{"compound": "RbKMnF6", "space_group": "F-43m", "system": "spins up-up-down-down", "method": "GW (G0W0 from r²SCAN)", "calculated band gap [eV]": 7.6}
{"compound": "ordered NbMo2.5W2.5", "space_group": "P2/c", "method": "HISS", "calculated band gap [eV]": 0.0}
{"compound": "ordered In0.4Al0.6As0.8Sb0.2", "space_group": "Imm2", "method": "DD-r²SCANH", "calculated band gap [eV]": 1.5}
{"compound": "HfReSe3Te", "space_group": "Pm", "method": "r2SCAN", "calculated band gap [eV]": 0.0}
{"compound": "Au2Bi3", "space_group": "P63/mmc", "method": "HISS", "calculated band gap [eV]": 0.0}
{"compound": "carbon bisulfide", "space_group": "P63/mmc", "method": "LAK", "calculated band gap [eV]": 0.0}
{"compound": "MnCr2O8", "space_group": "P-3", "system": "spins 120° spiral", "method": "LDA", "calculated band gap [eV]": 0.9}
{"compound": "Sr2LaTaO6", "space_group": "R-3", "method": "HSE06", "calculated band gap [eV]": 5.2}
{"compound": "Ba3Ga3Si2SbO14", "space_group": "P321", "method": "evGW@r²SCAN", "calculated band gap [eV]": 6.8}
{"compound": "plumbous oxide", "space_group": "P63mc", "method": "HSE06", "calculated band gap [eV]": 2.4, "experiment": "PbO (litharge (α, tetragonal), P4/nmm): band gap = 1.9 eV"}
{"compound": "A-type yttrium sesquioxide", "system": "-2.4% uniaxial strain along [1-100]", "method": "PBEsol0", "calculated band gap [eV]": 6.4, "experiment": "unstrained Y2O3 (cubic, Ia-3): band gap = 5.6 eV"}
{"compound": "LiNbCoAl", "space_group": "P4/nmm", "method": "HSE06", "calculated band gap [eV]": 0.0}
{"compound": "ordered Ba1.5Ca0.5CoO4", "space_group": "P-3m1", "method": "PBEsol", "remark": "not the ground state", "calculated band gap [eV]": 0.2}
{"compound": "La2CoGa8", "space_group": "P4/mmm", "system": "-2% uniaxial strain along [100]", "method": "PBEsol", "calculated band gap [eV]": 0.0}
{"compound": "Ta5WCo4", "space_group": "P4/mmm", "method": "AM05", "calculated band gap [eV]": 0.0}
{"compound": "Cr3GaN", "space_group": "Cmcm", "system": "on the lattice of Ti3GaN", "method": "r2SCAN", "calculated band gap [eV]": 0.0}
{"compound": "Ag2CdSiS2Se2", "space_group": "C2", "system": "+1.6% biaxial strain in the (001) plane, other dimensions held", "method": "HSE06", "calculated band gap [eV]": 1.7}
{"compound": "PbHg2S2Se", "space_group": "C2", "method": "r²SCAN+rVV10", "calculated band gap [eV]": 1.3}
{"compound": "RbMg4As3", "space_group": "P4/mmm", "system": "on the lattice of RbMg4Sb3", "method": "HSE06", "calculated band gap [eV]": 1.4}
{"compound": "CsMg3ZnPAs2", "space_group": "Pmm2", "system": "-1.5% biaxial strain in the (010) plane", "method": "GW (G0W0 from r²SCAN)", "calculated band gap [eV]": 1.8}
{"compound": "Ni3Ge", "space_group": "Imma", "system": "on the lattice of Pt3Ge", "method": "HSE06", "calculated band gap [eV]": 0.0}
{"compound": "Ge2Bi2Se5", "system": "two-dimensional crystal, -0.5% biaxial strain in its plane", "method": "GW (G0W0 from PBEsol)", "calculated band gap [eV]": 1.0}
{"compound": "Pb3CdTe4", "space_group": "R-3m", "system": "+2.4% biaxial strain in the (0001) plane, other dimensions held", "method": "HSE06", "calculated band gap [eV]": 1.0}
{"compound": "ordered Cd0.75Zn0.25Se0.625Te0.375", "space_group": "P3m1", "system": "+1.5% shear strain between [0001] and [1-100]", "method": "HSE06", "calculated band gap [eV]": 0.9}